Computed values

orthorhombic PtO2 [Pnnm] (temperature: 300, grain: 20) was studied in r²SCAN, where its phonon thermal conductivity κ_ph in the direction where it is highest, from the Boltzmann equation with r2SCAN at 300 K equals 262.46 W/m-K, its directionally averaged lattice thermal conductivity κ_l at 300 K for a monoisotopic composition (Peierls–Boltzmann equation, r2SCAN) equals 119.71 W/m-K, its r2SCAN BTE 4ph share of heat-carrying phonon scattering at T = 300 K equals 4 % and its mean free path above which phonons carry half of the heat at 300 K (Boltzmann transport, r²SCAN) equals 218.2 nm.